With HSE06-D3(BJ)//r²SCAN+rVV10 with a ωB97M-V cluster correction, we obtain for the etch step (*CH2)(*O)2SiF + HCl(g) → (*CH2)(*O)SiClF + *OH (HCl breaking the Si-O back bond; CH2 in place of one of the site's O neighbours) on α-cristobalite SiO2(101) slab terminated by 4.9 single Si–OH groups per nm² of surface (1.63 nm² cell) (remark: r2SCAN+rVV10 missed its lab check on barriers) an intrinsic activation barrier (referenced to the adsorbed reactants) of 1.55 eV, an E(TS) − E(separated reactants) of 1.18 eV and a reverse barrier height of 0.40 eV. With r²SCAN+rVV10, we obtain for the etch step (*Si)SiF3 + HF(g) + HF(g) → *SiH + HF(g) + SiF4(g) (HF breaking the last Si-Si back bond, with a second HF as the proton's relay; once the site has reacted with 2 HF) on H/Si(110) at a coverage of one H on every top-layer Si atom (1.25 nm² cell) (remark: this method missed its lab check on barriers) an intrinsic activation barrier (referenced to the adsorbed reactants) of 1.84 eV and an E(TS) − E(separated reactants) of 1.18 eV.